Calculated properties

According to r2SCAN molecular dynamics, one impact of a neutral 15 eV Ar atom on (100) face of MgO with no adsorbed species (incident along the normal, aimed at a point 0.1 Å from the highest Mg atom, on a line that passes 0.10 Å from Mg at the top and 0.09 Å from O 2.1 Å below the top, slab at 0 K, depths below the host's highest atom, negative above it) (remark: the total energy wasn't well conserved; one trajectory, not a mean) has a ΔE_pot(t = 1.3 fs) of -0.03 eV, a ΔE_pot(t = 8.9 fs) of -0.05 eV, a ΔE_pot(t = 16.5 fs) of -0.01 eV, a ΔE_pot(t = 24.2 fs) of 0.83 eV, a ΔE_pot(t = 34.6 fs) of 7.39 eV and a ΔE_pot(t = 75.4 fs) of 9.27 eV.
At the r2SCAN molecular dynamics level, the recoil ejection of F from the surface of α-cristobalite SiO2(101) with 4.9 single silanols per nm² after addition of 0.6 HF per nm² (one trajectory with 8.628 eV imparted along the outward normal to F lying 1.62 Å below the uppermost atom and held to the surface by 1 F-Si bond, 1.63 nm² surface cell at 0 K) shows a ΔE_pot(t = 63.34 fs) of 6.88 eV, a ΔE_pot(t = 76.84 fs) of 7.03 eV, a ΔE_pot(t = 91.84 fs) of 7.10 eV, a ΔE_pot(t = 106.84 fs) of 7.19 eV and a ΔE_pot(t = 123.34 fs) of 7.20 eV.
According to r2SCAN molecular dynamics, the recoil ejection of HfF4 from the surface of fluorinated monoclinic HfO2(001) with 7.6 bridging F per nm², then modified by replacing O with 2 F at 0.9 per nm² (one trajectory at a recoil energy of 12.74 eV, collective outward-normal kick to HfF4 including bridging ligands, 3 Hf-O and 3 F-Hf surface bonds, Hf 1.70 Å below the highest atom, 1.06 nm² cell, 0 K) (remark: may be off, as the trajectory didn't conserve energy well) has a ΔE_pot(t = 193.33 fs) of 8.18 eV and a ΔE_pot(t = 234.68 fs) of 8.75 eV.
At the r2SCAN molecular dynamics level, the recoil ejection of ZnF from the surface of initially bare wurtzite ZnO(10-10), then modified (O replaced by 2 F: 6.0 per nm²) (kick along the outward normal to the group ZnF as a whole with ligands that it shared with its neighbours, which has 1 Zn-O, 2 Zn-F and 1 F-Zn bonds to the surface and whose Zn lies 0.75 Å below the highest atom, 1.34 nm² cell at 0 K, one trajectory after a recoil of 12.09 eV) (remark: may be off, as the trajectory didn't conserve energy well) shows a ΔE_pot(t = 95.9 fs) of 6.38 eV, a ΔE_pot(t = 121.77 fs) of 7.10 eV and a ΔE_pot(t = 156.18 fs) of 7.60 eV.
According to r2SCAN molecular dynamics, the recoil ejection of O from the surface of clean Al(110) + 2.2 O/nm² (outermost O atom with 3 O-Al bonds to the surface, 9.691 eV recoil along the outward surface normal, 0.90 nm² cell, 0 K, single trajectory) has a ΔE_pot(t = 56.26 fs) of 7.64 eV and a ΔE_pot(t = 69.23 fs) of 7.83 eV.
At the r2SCAN molecular dynamics level, the recoil ejection of MoF from the surface of clean Mo(100) + 7.6 F/nm² (outward normal recoil on the MoF moiety as a whole, bridging ligands shared with neighbours included, surface coordination 9 Mo-Mo/1 Mo-F/1 F-Mo, Mo 1.52 Å down from the highest atom, 0.79 nm² surface cell, 0 K, 8.575 eV, one trajectory) shows a ΔE_pot(t = 165.95 fs) of 6.54 eV, a ΔE_pot(t = 201.91 fs) of 7.09 eV and a ΔE_pot(t = 244.41 fs) of 6.85 eV.
At the r2SCAN molecular dynamics level, one impact of a neutral 25 eV Ar atom on Si(111), with one OH on each top Si atom (incident along the normal, aimed at a point 0.1 Å from the highest Si atom, on a line that passes 0.70 Å from H 2.1 Å above the top and 0.18 Å from O 1.7 Å above the top, slab at 0 K, depths below the host's highest atom, negative above it) (remark: one trajectory, not a mean) shows a ΔE_pot(t = 82.7 fs) of 13.81 eV, a ΔE_pot(t = 123.3 fs) of 15.80 eV, a ΔE_pot(t = 164 fs) of 13.12 eV, a ΔE_pot(t = 205.1 fs) of 12.40 eV, a ΔE_pot(t = 245.4 fs) of 11.94 eV and a ΔE_pot(t = 286.1 fs) of 10.84 eV.
At the r2SCAN molecular dynamics level, the recoil ejection of Si(NH2)2 from the surface of reconstructed amorphous Si3N4 with NH2 and NH, plus 1.7 HF per nm² (13.83 eV of recoil energy imparted along the outward normal to the entire Si(NH2)2 moiety, attached via 2 Si–N bonds with its Si lying 1.98 Å beneath the topmost atom, 1.16 nm² simulation cell, 0 K, single run) (remark: a learned potential made the glass) shows a ΔE_pot(t = 8.11 fs) of 2.16 eV, a ΔE_pot(t = 16.86 fs) of 5.16 eV, a ΔE_pot(t = 28.86 fs) of 8.21 eV, a ΔE_pot(t = 48.36 fs) of 11.32 eV, a ΔE_pot(t = 78.3 fs) of 10.04 eV and a ΔE_pot(t = 114.73 fs) of 10.87 eV.
At the r2SCAN molecular dynamics level, one impact of a neutral 5 eV H atom on bare TiN(100) (incident along the normal, on a line that passes 1.08 Å from N at the top and 1.12 Å from Ti 0.2 Å below the top, slab at 0 K, depths below the host's highest atom, negative above it) (remark: the total energy wasn't well conserved; one trajectory, not a mean; leaves out the loss to the electrons, which may be larger) shows a ΔE_pot(t = 0.3 fs) of -0.49 eV, a ΔE_pot(t = 2.2 fs) of -0.85 eV, a ΔE_pot(t = 4.1 fs) of -0.97 eV, a ΔE_pot(t = 6 fs) of 0.72 eV, a ΔE_pot(t = 8.7 fs) of 1.58 eV and a ΔE_pot(t = 11.2 fs) of 1.60 eV.
At the r2SCAN molecular dynamics level, one impact of a neutral 25 eV F atom on monolayer MoS2 (target at 0 K, bombarded at normal incidence, line of incidence 1.44 and 1.89 Å from two S atoms in the top surface plane, depth zero at the highest host atom, negative on the vacuum side) (remark: one trajectory, not a mean) shows a ΔE_pot(t = 25.6 fs) of 5.25 eV, a ΔE_pot(t = 34.8 fs) of 4.85 eV, a ΔE_pot(t = 45.3 fs) of 7.10 eV, a ΔE_pot(t = 60.6 fs) of 6.51 eV, a ΔE_pot(t = 70.8 fs) of 7.27 eV and a ΔE_pot(t = 112.2 fs) of 4.83 eV.
At the r2SCAN molecular dynamics level, the recoil ejection of Br from the surface of clean Cu(110) + 8.4 Br/nm² (outermost Br atom with 2 Br-Cu bonds to the surface, 3.423 eV recoil along the outward surface normal, 0.72 nm² cell, 0 K, single trajectory) (remark: may be off, as the trajectory didn't conserve energy well) shows a ΔE_pot(t = 21.04 fs) of 0.47 eV, a ΔE_pot(t = 38.76 fs) of 0.99 eV, a ΔE_pot(t = 63.13 fs) of 1.55 eV, a ΔE_pot(t = 86.88 fs) of 1.98 eV, a ΔE_pot(t = 120.6 fs) of 2.38 eV and a ΔE_pot(t = 156.47 fs) of 2.59 eV.
According to r2SCAN molecular dynamics, one impact of a neutral 50 eV Ar atom on chlorine-terminated germanium (100) in the 2×1 reconstruction (one Cl at each end of every dimer) (polar angle 0°, aim offset 0.1 Å from the middle of the largest open gap between the top atoms, incoming line 0.09 Å from Ge (2.6 Å below top) and 1.91 Å from Ge (4.0 Å below top), 0 K substrate, depths below the host's highest atom, negative above it) (remark: one trajectory, not a mean) has a ΔE_pot(t = 216.4 fs) of 13.05 eV and a ΔE_pot(t = 342.4 fs) of 12.33 eV.
According to r2SCAN molecular dynamics, the recoil ejection of Ru from the surface of clean Ru(10-10) surface (surface-normal outward recoil, Er = 8.884 eV, Ru with 10 Ru-Ru bonds to the surface, 0.68 Å below the topmost atom, lateral cell 0.92 nm², 0 K, one trajectory) has a ΔE_pot(t = 14.19 fs) of 1.00 eV, a ΔE_pot(t = 26.07 fs) of 1.63 eV, a ΔE_pot(t = 40.78 fs) of 1.87 eV, a ΔE_pot(t = 53.41 fs) of 2.53 eV, a ΔE_pot(t = 69.92 fs) of 3.93 eV and a ΔE_pot(t = 89.43 fs) of 5.46 eV.